RuCoNi2Si8 [R3m], strained +0.75% in shear between [1-100] and [0001] / PBEsol / N(E) within ~0.4 eV of EF 0.277 states/eV per atom / ΔE vs. the undeformed cell 0.131 meV/atom / σ_shear 0.432 GPa
PbMn2SeTe2 [Imm2] / MACE-MPA-0 (machine-learned potential) (remark: without LO-TO splitting) / highest Γ-point phonon frequency 187 cm^-1
Ga4AlP2As3 [R3m], -0.5% biaxial strain parallel to (0001) / LDA / cell parameter a 3.895 Å / c-axis length 48.01 Å / mass per unit volume 4.680 g/cm³ / ⟨dNN⟩ 2.378 Å / shortest Ga–neighbor distance in the first coordination shell 2.344 Å / largest Ga–ligand distance in the first coordination shell 2.428 Å
Cd4HfSnO8 [P2/m] / HSE06@PBE / calculated bandgap energy 2.40 eV
NiPt6Si [P4/mmm] / PBEsol / N(E) within ~0.4 eV of EF 1.119 states/eV per atom
InSnTe2 [P4/mmm], +0.5% biaxial strain in the (001) plane / MACE-MPA-0 (machine-learned potential) / volume 32.3 Å³/atom
In2AlP2Sb [I-4m2] / PW91 / frequency of the lowest Γ-point optical mode (negative values denote imaginary frequencies) 44.97 cm^-1
W2GeSiO8 [Cmm2] / LDA (remark: doubtful: it includes the strain energy of another functional's geometry) / formation energy from the elements -2.27 eV per atom
indium [Im-3m] / PBEsol / N(E) within ~0.2 eV of EF 0.465 states/eV per atom / mean carrier speed at the Fermi energy 14.98 10⁵ m/s / elastic stiffness c11 41.40 GPa / elastic stiffness c12 44.07 GPa / elastic stiffness c44 11.10 GPa
V2TaNbO8 [Immm], alternating spin-up and spin-down (110) planes / PBE / volume 11.2 Å³/atom
Re2Co4TlGa [R-3m] / r2SCAN (remark: not the ground state) / net magnetization 0.72 μB per atom
TiGe [F-43m] / PW91 / volume 25.2 Å³/atom
GaAl2B3N6 [P-6m2] / r2SCAN (remark: doubtful: it includes the strain energy of another functional's geometry) / formation energy from the elements -0.34 eV per atom
Sr2CrPbO6 [Fm-3m] / r2SCAN+rVV10 / N(E) within ~0.2 eV of EF 0.480 states/eV per atom / spin polarisation near the Fermi level 100 % / maximum atom-resolved spin moment 2.073 Bohr magnetons
K3NaTe2O6 [P-3] / r2SCAN / cell parameter a 6.116 Å / c-axis length 6.775 Å / mass per unit volume 3.719 g/cm³ / ⟨dNN⟩ 2.145 Å
Au4Ag5Sn3 [P3m1], -2.4% biaxial strain parallel to (0001) / PBEsol / cell parameter a 4.601 Å / c-axis length 11.88 Å / mass per unit volume 12.83 g/cm³ / ⟨dNN⟩ 2.815 Å / shortest Au–neighbor distance in the first coordination shell 2.795 Å / largest Au–ligand distance in the first coordination shell 3.376 Å
HfZr2S6 [P-3m1] / PET-MAD-S 1.6+D3(BJ) (machine-learned potential) / formation energy from the elements -1.90 eV per atom
defect chalcopyrite zinc gallium selenide [I-4] / PET-OMAD-S (machine-learned potential) / VRH shear modulus G 26.90 GPa / E_Hill 66.16 GPa / elastic stiffness c11 60.53 GPa / elastic stiffness c12 27.43 GPa / elastic stiffness c13 30.63 GPa / elastic stiffness c33 69.85 GPa
L10 manganese aluminum / PBEsol / N(E) within ~0.2 eV of EF 0.545 states/eV per atom / mean carrier speed at the Fermi energy 4.512 10⁵ m/s / spin polarisation near the Fermi level -38.52 % / maximum atom-resolved spin moment 2.257 Bohr magnetons [experiment: MnAl (τ, P4/mmm): ordered moment = 1.94 μB (for Mn)]
MnFe2CoNi8 [Pmm2], -2.4% axial strain in the [010] direction / RPBE / net magnetization 1.32 μB per atom
rhombohedral antimony triiodide [R-3] / GLLB-SC / calculated Eg^dir 3.124 eV [experiment: band gap = 2.2 eV]
Cs2SnCdCl6 [P4/mmm], at the lattice parameters of Cs2SnGeCl6 / MACE-MPA-0 (machine-learned potential) / frequency of the lowest Γ-point optical mode (negative values denote imaginary frequencies) 31.28 cm^-1
Pb2ScVO6 [Amm2] / RPBE / formation energy from the elements -2.13 eV per atom
Fe3Ir4Ni2Si3 [P-3m1] / LDA (remark: doubtful: the average over energy may be far from the value at the Fermi level itself, and can even change the other way) / N(E) within ~0.4 eV of EF 0.888 states/eV per atom
Ge2ScSb3Se8 [C222] / MACE-MPA-0 (machine-learned potential) / formation energy from the elements -0.40 eV per atom
ZrSi4C3Ge2 [P3m1] / MACE-MPA-0 (machine-learned potential) (remark: without LO-TO splitting) / highest Γ-point phonon frequency 799 cm^-1
HfSSe [P3m1], pressure: 0.5 GPa / PBE0 / calculated Eg^dir 3.132 eV
NaAgGeS3 [P21] / r2SCAN / conduction-band effective mass 0.32 m_0
BaFe2P2 [I4/mmm] / RPBE / formation energy from the elements -0.76 eV per atom
ZnGeSi2P4 [I-4] / MACE-MPA-0 (machine-learned potential) (remark: doubtful: it relaxed to a cell whose proportions differ from the given one's by over 8%) / formation energy from the elements -0.12 eV per atom
In2Ga3P5 [R3m] / MACE-MPA-0 (machine-learned potential) / volume 23.2 Å³/atom
ScIn2GaN4 [P3m1], +1.2% biaxial strain parallel to (0001) / HSE06 / calculated Eg^dir 1.785 eV